Simulation summary

Q: What does r2SCAN, with independent particles give for AlTbZn (space group #194)?
A: The thin-film extinction coefficient (k) at λ = 365 nm is 2.24 and the refractive index n of the film at 365 nm is 2.92.

Task: estimate the r2SCAN, with independent particles result for rock-salt titanium(III) nitride (space group #225).
Answer: thin-film extinction coefficient (k) at λ = 365 nm 0.98 and refractive index n of the film at 365 nm 2.24

Q: What does r2SCAN, with independent particles give for N2SbTh2 (space group #139)?
A: The thin-film extinction coefficient (k) at λ = 365 nm is 1.20 and the refractive index n of the film at 365 nm is 3.63.

Q: What does r2SCAN, with independent particles give for GaTc2Zr3 (space group #123)?
A: The thin-film extinction coefficient (k) at λ = 365 nm is 3.45 and the refractive index n of the film at 365 nm is 3.39.